Computed values

Within r²SCAN+rVV10 with HSE06 band edges, monolayer GeSe on TiN(100) (remark: this method failed a lab check: a barrier's change between two contacts, against spectra) is found to have an electron barrier of 0.190 eV and a hole barrier of 1.68 eV.
Within r²SCAN+rVV10, R-3m Y2C(0001) on Fm-3m La(111) is found to have a work of separation of 1.79 J/m², a shortest distance across of 3.97 Å and a contact potential of 0.547 eV.
Within r²SCAN+rVV10 with HSE06 band edges, a hexagonal LaGa₂(10-12)/cubic C(111) Schottky contact, fit 3 (remark: this method failed a lab check: a barrier's change between two metals on one substrate) is found to have an electron barrier of 3.98 eV and a hole barrier of 1.32 eV.
body-centered tetragonal In(110)/cubic SrO(100), fit 2 was studied in r²SCAN+rVV10 (remark: this method failed a lab check: work of separation), where its work of separation equals 0.635 J/m².
hexagonal LaSeF(0001)/hexagonal WS₂(0001) was studied in r²SCAN+rVV10, where its work of separation equals 0.206 J/m², its shortest distance across equals 2.81 Å and its interface dipole equals 0.0608 eV.
Fm-3m PbSe(100) on I-42d CuAlTe2(110), fit 3 was studied in r²SCAN+rVV10, where its work of separation equals 0.463 J/m², its shortest distance across equals 2.41 Å and its interface dipole equals -0.905 eV.
Within DFT (r2SCAN), the ordered In₀.₈Ga₀.₂N (530) surface (Cmc2₁) is found to have a surface energy of 1.6 J/m2.
Within r²SCAN+rVV10, the Cr(110)/monolayer PtTe₂ junction (remark: the sheet didn't stay whole) is found to have a unrelaxed work of separation of 2.01 J/m², a spacing of 2.39 Å, a work function of the contact of 5.05 eV and a change of vacuum level on adding the sheet of -0.356 eV.
Ni(001) on S-ended Ti2SC(0001) (211 MAX structure) was studied in r²SCAN+rVV10, where its spacing equals 1.65 Å.
a hexagonal ZnO(11-20)/α-SnWO₄(010) junction was studied in r²SCAN+rVV10 with HSE06 band edges, where its valence offset (film less substrate) equals -0.905 eV and its conduction offset (film less substrate) equals -0.162 eV.
an orthorhombic Mo₂C(101)/cubic BAs(111)B Schottky contact, fit 2 was studied in r²SCAN+rVV10 with HSE06 band edges (remark: this method failed a lab check: a barrier's change between two metals on one substrate), where its electron barrier equals 1.39 eV and its hole barrier equals 0.362 eV.
Within r²SCAN+rVV10, orthorhombic FeAl₃Si₂(001)/tetragonal Ba₂PbO₄(001) is found to have a shortest distance across of 1.70 Å and an interface dipole of 2.44 eV.
a cubic SrTiO₃(110)/orthorhombic LaGaO₃(100) junction was studied in r²SCAN+rVV10 with HSE06 band edges, where its valence offset (film less substrate) equals 0.295 eV and its conduction offset (film less substrate) equals -1.87 eV.
cubic GaAs(110)/perovskite LaRhO₃(001) was studied in r²SCAN+rVV10, where its work of separation equals 1.84 J/m², its shortest distance across equals 1.95 Å and its interface dipole equals 0.655 eV.
Within r²SCAN+rVV10 with HSE06 band edges, a tetragonal MgF₂(100)/tetragonal GeO₂(100) junction, fit 3 is found to have a valence offset (film less substrate) of -2.17 eV and a conduction offset (film less substrate) of 3.72 eV.
a cubic BeSe(110)/spinel ZnRh₂O₄(110) junction was studied in r²SCAN+rVV10 with HSE06 band edges, where its valence offset (film less substrate) equals 0.799 eV and its conduction offset (film less substrate) equals 1.20 eV.
Ni₂Re₇Ti₉ (P-31m) was studied in DFT (r2SCAN), where its shear modulus equals 96 GPa and its Young's modulus equals 251 GPa.
Within DFT (r2SCAN), Al₂ZnHf₆ (I4/mmm) is found to have a formation energy of -0.3 eV/atom.
Within DFT (r2SCAN), ScAlO3 (P63/mmc) is found to have a bulk modulus of 213 GPa. As measured, ScAlO3 (GdFeO3-type perovskite, Pnma) has a bulk modulus of 218 GPa (isothermal, from high-pressure compression).
Within HSE06 with spin–orbit coupling, the In₀.₁₂₅Al₀.₃₁₂₅Ga₀.₅₆₂₅As/ZnCdSe (Zn content 75%) interface grown on Ge(110) (remark: this method failed a lab check: barrier for electrons) is found to have an electron barrier from the first layer into the second of -0.363 eV.
Within r²SCAN+rVV10, anti-ThCr2Si2-type La₂BiO₂(101)/cubic Si(100) is found to have a shortest distance across of 1.71 Å and an interface dipole of -3.00 eV.
zinc-blende ZnTe(110)/rhombohedral RbHoSe₂(10-14) was studied in r²SCAN+rVV10, where its work of separation equals 0.393 J/m², its shortest distance across equals 2.50 Å and its interface dipole equals 1.05 eV.
a cubic BaSnO₃(100)/tetragonal BaMoO₄(001) junction was studied in r²SCAN+rVV10 with HSE06 band edges, where its valence offset (film less substrate) equals 1.44 eV and its conduction offset (film less substrate) equals -1.50 eV.
Within r²SCAN+rVV10, monoclinic LuNbO₄(110)/tetragonal SrO₂(001) is found to have a work of separation of 0.896 J/m², a shortest distance across of 2.13 Å and an interface dipole of -0.0374 eV.
Within r²SCAN+rVV10, bcc K(110)/orthorhombic PtGe₂(101), fit 2 is found to have a work of separation of 1.10 J/m², a shortest distance across of 3.21 Å and a contact potential of -2.34 eV.
Within r²SCAN+rVV10 with HSE06 band edges, a cubic CaS(100)/rhombohedral RbErS₂(0001) junction (remark: 4f levels left out) is found to have a valence offset (film less substrate) of -3.04 eV and a conduction offset (film less substrate) of -2.81 eV.
WTeO₆ (R-3) was studied in DD-RSH-CAM with spin-orbit coupling, where its computed band gap equals 4.2 eV.
YRe4Si2 (Cmmm) was studied in DFT (r2SCAN), where its shear modulus equals 107 GPa and its Young's modulus equals 272 GPa.
Within r²SCAN+rVV10 with HSE06 band edges, a cubic Nb₃Sn(111)/tetragonal ZrO₂(101) Schottky contact (remark: this method failed a lab check: a barrier's change between two metals on one substrate) is found to have an electron barrier of 1.57 eV and a hole barrier of 4.12 eV.
Within r²SCAN+rVV10, hexagonal TiB₂(0001)/cubic GaP(110) (remark: this method failed a lab check: work of separation) is found to have a work of separation of 3.57 J/m².
an orthorhombic SnS(100)/monoclinic In₆S₇(001) junction was studied in r²SCAN+rVV10 with HSE06 band edges, where its valence offset (film less substrate) equals 0.706 eV and its conduction offset (film less substrate) equals 1.23 eV.
Within HSE06 with spin–orbit coupling, InAs0.3125P0.6875/Zn0.625Cd0.375Se on InP(110) (remark: this method failed a lab check: barrier for electrons) is found to have an electron barrier from the first layer into the second of 0.0797 eV.